Crystal  Space group  Case  Theory  Remark  Work function φ [eV]  experiment
monoclinic Ag2Al (001)  C2/c, #15  thickness t = 9.2 Å  MGGAC  -  4.63  -
MoNiCu2  P4mm  (110) surface, 7.3 Å film  r²SCAN  -  4.41  -
MnP-type platinum silicide (110)  -  thickness t = 7.6 Å  GGA-PBEsol  -  4.85  PtSi (Pnma): work function 5.4 eV (300 K)
monoclinic ScNiAl4 (110)  P21/m, #11  thickness t = 7.6 Å  GGA-PBEsol  -  4.09  -
AuCu2In4  -  (100) film, about 11 Å thick (on the ordered crystal's own axes), with Sn for the outermost In  HSE  doubtful  4.39  -
monoclinic Ta3NbV (010)  C2/m, #12  thickness t = 4.5 Å  r²SCAN  -  4.53  -
Y2ZrAs3  I4/mmm  (110) surface, 11.2 Å film  r²SCAN  -  3.50  -
orthorhombic Pd4Ag (001)  Immm, #71  thickness t = 6.9 Å  r²SCAN  -  4.90  -
PdAg4Zn5  P4/mmm  (101) surface, 9.1 Å film  LDA  -  3.88  -
Fe3AlGe  R-3m  (10-11) surface, 16.8 Å film  HISS  doubtful  4.29  -
cubic Ra2Si (311)  Fm-3m, #225  thickness t = 9.7 Å  HLE17  -  2.07  -
orthorhombic WMo2Ge6 (100)  Fmmm, #69  thickness t = 9.3 Å  v2-sregTM  -  4.38  -
NbS2  P-6m2  sheet, 3 layers  r2SCAN+D3(BJ)  -  6.27  -
Sr2Pd2Bi3  C2/m  (100) surface, 5.3 Å film  v2-sregTM  doubtful  2.74  -
LuPtAl  Pnma  (100) surface, 10.0 Å film  rMS-RPBEl  -  2.79  -
tetragonal ZrPd2Al5 (100)  I4/mmm, #139  thickness t = 8.2 Å  r²SCAN  -  4.54  -
TiNi5Cu2  I4/mmm  (100) surface, 3.6 Å film  LDA  -  4.63  -
tetragonal Hf2Pt3 (001)  I4/mmm, #139  thickness t = 21.8 Å  r²SCAN  -  5.12  -
tetragonal Zr3Pd2In (110)  P4/mmm, #123  thickness t = 4.4 Å  r²SCAN  -  3.78  -
tetragonal MoIr8 (100)  I4/mmm, #139  thickness t = 4.1 Å  r²SCAN  -  4.84  -
Mg2Hf2Pt3  R-3m  (10-11) surface, 3.9 Å film  r²SCAN  -  3.22  -
cadmium oxide  -  (10-10) thin film, roughly 13 Å in thickness, outermost O sites occupied by Te  GGA-PBEsol  doubtful  4.24  -
tetragonal Hf2TaNi (110)  P4/mmm, #123  thickness t = 8.8 Å  LDA  -  3.72  -
tetragonal CaRhSi (100)  P4/nmm, #129  thickness t = 6.1 Å  GGA-PBEsol  -  3.53  -